DFT results

| formula | space group | case | functional | result |
|---|---|---|---|---|
| Cu2AlBSe4 | I-4 | - | r2SCAN + spin-orbit coupling | undoped Seebeck coefficient (a, 900 K) -648 μV/K; undoped Seebeck coefficient (c, 900 K) -549 μV/K |
| trigonal Li14P2O3N6 | No. 147 | electron transport | r2SCAN + spin-orbit coupling | Seebeck coefficient at 900 K (doping 1e+18 per cm³) -680 μV/K; Seebeck coefficient at 900 K (doping 1e+19 per cm³) -483 μV/K; Seebeck coefficient at 900 K (doping 1e+20 per cm³) -296 μV/K; Seebeck coefficient at 900 K (doping 1e+21 per cm³) -140 μV/K |
| Mg3P2 | P42/nmc | at 300 K | r²SCAN | frequency below which heat is carried in 100 nm grains (50%) 70 cm-1; frequency below which heat is carried in 100 nm grains (90%) 203 cm-1 |
| Mn2TiO4 | P4322 | - | r2SCAN+U and HSE06 | highest polar longitudinal frequency 704 cm-1 |